| compound | symmetry | case | method | remark | result |
|---|---|---|---|---|---|
| Cu-Be compound CuBe | Pm$\bar{3}$m | under uniaxial tension along [110], all other stress components relaxed | r²SCAN | - | strain energy (at 1% tensile strain) 0.7 meV/atom; strain energy (at 2.5% tensile strain) 4.1 meV/atom; strain energy (at 5% tensile strain) 15.7 meV/atom |
| amorphous In-Zn oxide (In:Zn = 2:1) | - | Zn atom (neighbours O at 1.97, 1.99, 2.05, 2.09 and 2.43 Å; nearest metal In at 2.91 Å; 3.1 Å from the defect) at an O vacancy (charge +2; the missing O was bonded to 2 In and 1 Zn; nearest metals Zn at 1.5 Å, In at 2.1 Å, Zn at 2.7 Å, In at 2.9 Å and Zn at 3.1 Å) | r2SCAN ΔSCF | not checked against measurements; a learned potential made the glass; without the cell's charged background, about 0.2 eV higher per unit of positive charge | core-level Zn 2p binding-energy shift (relative to its element's mean in the defect-free film) -0.17 eV |
| V_Si near the Si$_{3}$N$_{4}$/Si(001) interface | - | Si side of interface 1, depth 5.4 Å, site with 4 Si neighbors, E$_{F}$ = E$_{VBM}$ of Si, Si reference | HSE06 | one site in one model; not checked against measurements | formation energy (charge +2) 3.56 eV; formation energy (charge +1) 3.43 eV; formation energy (charge 0) 3.30 eV; formation energy (charge -1) 4.26 eV; formation energy (charge -2) 5.38 eV |
| O interstitial near the amorphous HfO$_{2}$/amorphous SiO$_{2}$ interface | - | d = 5.3 Å from interface 1 into a-HfO$_{2}$, bonding: 2 O (q = +2), 3 Hf (q = -2), E$_{F}$ = VBM of a-HfO$_{2}$, reference: molecular O$_{2}$ | HSE06 | one site in one model; the defect moves or rebonds away from this site; not checked against measurements | formation energy (charge -2) 4.67 eV |
| polar o-HfO$_{2}$ co-doped on the cation sublattice with Al (6.25%) and Ta (6.25%) | - | (001)-oriented film at -2% epitaxial strain, biaxial, one Hf$_{28}$Al$_{2}$Ta$_{2}$O$_{64}$ special quasirandom structure, uniform switching through the Pbcm phase, oxygen ions passing through the cation planes | r2SCAN+rVV10 | this method missed its lab check; real films switch at far lower fields | intrinsic coercive field from the path's steepest slope (forward) 16.4 MV/cm; intrinsic coercive field from the path's steepest slope (backward) 15.2 MV/cm |
| HCOOH* + F* → HCOO* + HF* on Pt(111) | - | - | RPBE//rev-vdW-DF2 | not checked against measurements | reaction energy (each species adsorbed separately) -0.62 eV |
| m-Hf$_{0.5}$Zr$_{0.5}$O$_{2}$ (space group P21/c) with substitutional Y at 12.5% of cation sites and F at 6.25% of anion sites | - | no applied stress, one SQS realization with cell contents Hf$_{14}$Zr$_{14}$Y$_{4}$O$_{60}$F$_{4}$ | LDA | not checked against measurements | energy relative to the polar Pca21 phase -35.0 meV per formula unit |
| amorphous phase of In-Ga-Zn-O with 3:2:1 cation stoichiometry | - | O atom (bonded to 2 Ga and 1 Zn; 3.22 Å from the defect) at an O vacancy (charge 0; the missing O was bonded to 2 In, 1 Ga and 1 Zn; nearest metals In at 1.7 Å, Ga at 1.8 Å, Zn at 2.2 Å, In at 2.4 Å and In at 3.4 Å) | r²SCAN | such values missed their lab check; a learned potential made the glass | quadrupole coupling C_Q of ¹⁷O 4.68 MHz; field-gradient asymmetry η 0.30 |
| zinc-blende boron monophosphide | F$\bar{4}$3m | H-for-P substitution (HP), defect charge -1, spin moment 1 μ$_{B}$, off-site H configuration, n$_{def}$ = 1×10²⁰ cm⁻³, scattering by free carriers excluded | r2SCAN + T-matrix and Boltzmann transport | this method missed its lab check on dopants that give free carriers; leaves out scattering by the defect's spin or reorientation | lattice thermal conductivity at 300 K (free paths limited by boundaries to 20 nm) 24.7 W/(m K); lattice thermal conductivity at 300 K (free paths limited by boundaries to 100 nm) 51.3 W/(m K); lattice thermal conductivity at 300 K (free paths limited by boundaries to 1000 nm) 90.3 W/(m K) |
| 4H-carborundum | - | Al–Cl defect pair (AlSi–ClC), 4H polytype, charge 0, on the Si site with 4 C at 1.89 to 1.90 Å and the C site with 4 Si at 1.88 to 1.90 Å, atom: Al with 3 C at 1.91 Å and 1 Cl at 2.28 Å, part of the defect | r²SCAN | - | Bader charge of Al (ground state) 2.29 e |
| one N atom on free-standing monolayer 1H-MoS2 with O in place of one S of the upper face | - | where it lands from below | RPBE-D3(0) on r2SCAN+rVV10 geometries | - | net spin moment 1 μB |
| In migration along the Ti-terminated Ir(111)/TiN(111) coincidence interface | - | surface cell ratio 16:13, misorientation 13.9°, ε1 = 0.8% and ε2 = 0.8% in TiN | PBEsol | the same calculation in r2SCAN missed its lab check; an idealized interface; metastable, as the host can rebuild around the defect | segregation energy from its most stable site in bulk Ir (negative if bound) -0.39 eV |
| amorphous phase of In-Ga-Zn-O with 4:1:1 cation stoichiometry | - | O atom (bonded to 2 In, 1 Ga and 1 Zn at 1.94 to 2.30 Å), melt-quench model no. 7, without defects | LAK on r2SCAN geometries | such values missed their lab check; a learned potential made the glass | quadrupole coupling C_Q of ¹⁷O 2.70 MHz |
| polar orthorhombic (Pca21) HfO2 with Ca on 6.25% of the cation sites and compensating vacancies on 3.12% of the O sites | - | (111) film at 0% biaxial strain, one quasi-random Hf30Ca2O62 cell, uniform polarization reversal through the tetragonal structure | r²SCAN | not checked against measurements; the tetragonal structure is distorted | switching barrier 54.9 meV per formula unit; energy of the reversed state relative to the start, with the dopants left in place 40.8 meV per formula unit; spontaneous polarization (half the charge switched along c) 43.4 μC/cm² |
| polar o-HfO$_{2}$ co-doped on the cation sublattice with Sr (3.12%) and Ta (6.25%) | - | zero stress, single Hf$_{29}$Ta$_{2}$SrO$_{64}$ SQS, homogeneous polarization switching via the tetragonal phase | HSE06 on r2SCAN+rVV10 geometries | not checked against measurements | switching barrier 65.0 meV per formula unit |
| Ru-Al compound Ru$_{2}$Al$_{3}$ | I4/mmm | vacancy-mediated migration of Au, Au_Al + V_Al start, lowest-energy pair with Au on the Ru site, rich limits from the elemental phases or spontaneous vacancy formation, competing phases ignored | optB86b-vdW on r2SCAN geometries | the same calculation in r2SCAN missed its lab check; an upper bound; diffusion in real samples may be far faster | activation energy of diffusion with equilibrium vacancies (Ru-rich) 2.60 eV; activation energy of diffusion with equilibrium vacancies (Al-rich) 3.72 eV |
| interstitial H near the interface of GeO2 on Ge(110) | - | 4.8 Å into the amorphous GeO2 from interface 2, bonded to 1 O at charge +1, bonded to 1 O at charge -1 | r²SCAN | one site in one model; the H stays a proton, with its electrons on the stack's own atoms; its depth differs with its charge; the same calculation in HSE06 missed its lab check | effective correlation energy U (charge 0) -0.83 eV |
| amorphous phase of In-Ga-Zn-O with 1:3:2 cation stoichiometry | - | O atom (neighbours Ga at 1.84 Å (which has 4 O), Ga at 1.90 Å (5 O), In at 2.11 Å (5 O); 2.9 Å from the defect) at an O vacancy (charge +2; the missing O was bonded to 2 Ga and 1 Zn; nearest metals Ga at 1.9 Å, Zn at 2.6 Å, Ga at 2.6 Å, Ga at 3.3 Å and Zn at 3.4 Å) | LAK on r2SCAN geometries | such values missed their lab check; a learned potential made the glass | quadrupole coupling C_Q of ¹⁷O 6.64 MHz; field-gradient asymmetry η 0.14 |
| copper dialuminide (CuAl$_{2}$) | I4/mcm | W randomly substituted for Al, 11.9 defects per 100 lattice sites, i.e. 18% of the Al sublattice | PBEsol | a cell changed shape, which a film might not allow | root-mean-square displacement of the atoms from their lattice sites 0.20 Å; largest principal strain against the perfect crystal at equal volume (in any cell, uncertain by up to 2 points) 3.8 % |
| monoclinic hafnium dioxide | P2$_{1}$/c | Sr–Ta defect pair (SrHf–TaHf), charge -2, spin 1/2, about C1 symmetry, nucleus: Hf with 7 O at 2.05 to 2.23 Å, 3.4 Å from the atom with the most spin | PBEsol on HSE06 geometries | - | net spin on the atom (in its Voronoi cell) 0.012 electrons |
| amorphous In-Ga oxide (In:Ga = 3:1) | - | O atom (bonded to 4 In; 3.31 Å from the defect) at an O vacancy (charge +2; the missing O was bonded to 2 In and 1 Ga; nearest metals Ga at 2.0 Å, In at 2.5 Å, In at 3.0 Å, In at 3.2 Å and Ga at 3.4 Å) | r²SCAN | such values missed their lab check; a learned potential made the glass; includes a lasting rearrangement of the glass | quadrupole coupling C_Q of ¹⁷O -1.49 MHz; field-gradient asymmetry η 0.65 |
| monoclinic (P21/c) Hf0.5Zr0.5O2 with Sr on 3.12% of the cation sites and compensating vacancies on 1.56% of the O sites | - | clamped to the polar phase's (001) plane at +2% biaxial strain, in its own lowest orientation, one quasi-random Zr16Hf15SrO63 cell | r2SCAN+rVV10 | not checked against measurements | energy relative to the polar Pca21 film -54.9 meV per formula unit |
| reaction Pt(CH3)3(Cp)* → Pt(CH3)2(Cp)* + CH3* on Si-terminated PtSi(011) (axes b < a < c) precovered with 2.5 H per nm² | - | lateral cell area: 1.58 nm² | harmonic transition-state theory on RPBE//rev-vdW-DF2 | any barrier to entering the layer is left out; only an estimate, as no saddle converged; may be too fast, as any rise to the separated fragments isn't counted | log10 of the reaction probability per collision from the gas (300 °C, if the layer doesn't block it) -12.2 |
| cubic diamond (carbon) | - | C–C defect pair (C$_\text{i}$–C$_\text{i}$), charge -1, C1 symmetry, local vibrational mode: the 5th highest of 9 found about its light atoms | r²SCAN | - | harmonic wavenumber 1514 cm-1; harmonic wavenumber (¹³C in place of ¹²C at both of the defect's C) 1506 cm-1 |